DFT results

Formula & Symmetry & System & Functional & Remark & Surface energy [J/m^2] & measured \\
\hline
tin lead silicide (Sn2Pb3Si3) & P3m1, no. 156 & (11-20) slab, 4.4 Å thick film & PBE & - & 0.25 & - \\
B20 MnSi & P213 & (001) surface, 6.7 Å film & r²SCAN & doubtful: it includes the strain energy of another functional's geometry & 1.82 & - \\
(110)-oriented sphalerite ZnTe surface & - & 17.5 Å thick film & PBE & - & 0.24 & surface energy 0.56 J/m² ((110) face, fracture energy, fracture experiments) \\
(11-20)-oriented SiC surface & P-6m2, no. 187 & 10.8 Å thick film & MEAM (force field) & - & 3.33 & SiC (hexagonal, P63mc): mean surface energy 3 J/m² \\
Sr4BiSb & I4mm & (100) surface, 7.5 Å film & vdW-DF-cx & doubtful: it includes the strain energy of another functional's geometry & 0.77 & - \\
(100)-oriented chalcostibite CuSbS2 surface & Pnma, no. 62 & 12.0 Å thick film & LDA+U & doubtful: it includes the strain energy of another functional's geometry & 0.58 & - \\
(11-20)-oriented omega-phase Ti surface & - & 6.8 Å thick film & MACE-MPA-0 (machine-learned potential) & - & 1.87 & Ti (phase not stated): mean surface energy 1.69 J/m² (solid-vapor, at the melting point) \\
(0001)-oriented hcp Cd surface & P6_3/mmc, no. 194 & 7.9 Å thick film & LDA & - & 0.64 & Cd (phase not stated): mean surface energy 0.67 J/m² (573 K) \\
(11-20)-oriented TiSiC2 surface & P6_3mc, no. 186 & 4.8 Å thick film & RPBE & doubtful: it includes the strain energy of another functional's geometry & 1.89 & - \\
indium gold antimonide (InAuSb2) & P3m1, no. 156 & (11-20) slab, 4.3 Å thick film & PBE & doubtful: it includes the strain energy of another functional's geometry & 0.32 & - \\
HfTiGa2As2 & C2 & (100) surface, 8.9 Å film & PBE & doubtful: it includes the strain energy of another functional's geometry & 1.17 & - \\
(100)-oriented D022 NbPd3 surface & I4/mmm, no. 139 & 7.8 Å thick film & PBEsol & - & 2.41 & - \\
Tc & Fm-3m & (001) surface, 11.6 Å film & PBE+rVV10L & doubtful: it includes the strain energy of another functional's geometry & 3.39 & - \\
(11-20)-oriented Sn2SbBr surface & P-6m2, no. 187 & 8.5 Å thick film & PET-OMAD-S (machine-learned potential) & - & 0.38 & - \\
(110)-oriented ordered Hf0.5Zr0.5O2 surface & I4_1/a, no. 88 & 5.4 Å thick film & PBE & - & 1.57 & - \\
TaNbAsP & Imm2 & (100) surface, 6.7 Å film & PET-OMat-S (machine-learned potential) & - & 2.31 & - \\